{"compound": "Sc3AsS2", "space_group": "C2/m, No. 12", "system": "P_{As}, 1 in 5", "method": "DFT-HSE06", "substitution energy [eV]": -0.48}
{"compound": "InMoF6", "space_group": "R-3, No. 148", "system": "Nb_{Mo}, 1 in 4", "method": "DFT-r2SCAN", "remark": "doubtful: two programs disagree under PBEsol", "net spin moment of the cell [μB]": 11}
{"compound": "Ag2Cu", "space_group": "P-3m1", "system": "neutral Cu vacancy (12-fold site), 36-atom cell, Cu-rich", "method": "SOGGA", "remark": "doubtful: it includes the strain energy of another functional's geometry", "formation energy [eV]": 1.19}
{"compound": "GaIn4P3Sb2", "space_group": "I-4m2, No. 119", "system": "Sb_{P} (q = 0) (next to 4 In), 30-atom cell", "method": "DFT-r2SCAN", "calculated widest gap near the Fermi level [eV]": 0.375, "calculated gap between filled and empty levels [eV]": 0.375}
{"compound": "Bi2In6Au(100) surface", "space_group": "P2/m, No. 10", "system": "13.4 Å film", "method": "DFT-r2SCAN", "mean distance to the nearest neighbour [Å]": 2.916, "distance between the film's outermost nuclei [Å]": 13.09, "shortest distance between two atoms [Å]": 2.824}
{"compound": "ZnBeMg4S4Se2", "space_group": "Amm2, No. 38", "method": "DFT-HSE06", "electron effective mass [m_e]": 0.35}
{"compound": "Ga2Pd3Mg3(110) surface", "space_group": "Cmcm, No. 63", "system": "7.7 Å film", "method": "r2SCAN-L", "density of states within about 0.2 eV of the Fermi level [states/eV per atom]": 0.419}
{"compound": "MnKF3", "system": "(100) surface slab, about 9 Å thick", "method": "HSE12", "remark": "not the ground state", "ionization potential [eV]": 6.03}
{"compound": "GaRh3Y2Ge4", "space_group": "P-4m2, No. 115", "system": "Ga_{Rh} (q = 0) (5-fold site), 30-atom cell", "method": "HISS", "density of states within about 0.4 eV of the Fermi level [states/eV per atom]": 0.281}
{"compound": "CuAgSc4(110) surface", "space_group": "P4/mmm, No. 123", "system": "6.9 Å film", "method": "DFT-r2SCAN", "work function [eV]": 3.24}
{"compound": "Li2Sr2AsP", "space_group": "Pmc21", "method": "WC", "electron effective mass [m_e]": 0.46}
{"compound": "Co2ScYMg3", "space_group": "C2/m, No. 12", "method": "DFT-HSE06", "density of states within about 0.4 eV of the Fermi level [states/eV per atom]": 0.376}
{"compound": "ThBrCl", "space_group": "P2_1/m, No. 11", "system": "Se_{Br}, 1 in 8", "method": "r2SCAN+D3(BJ)", "substitution energy [eV]": 0.60}
{"compound": "AlIn2P2As", "space_group": "Cm, No. 8", "method": "DFT-HSE06", "calculated widest gap near the Fermi level [eV]": 1.690, "calculated gap between filled and empty levels [eV]": 1.690}
{"compound": "Al4Rh3(0001) surface", "space_group": "R-3m, No. 166", "system": "6.7 Å film", "method": "MACE-MPA-0 (machine-learned potential)", "surface energy [J/m2]": 1.40}
{"compound": "PdPtMg3", "system": "(001) surface slab, about 9 Å thick ({110} on the underlying tetragonal axes), with Zn for the outermost Mg", "method": "DFT-PBEsol", "calculated band gap [eV]": 0.00}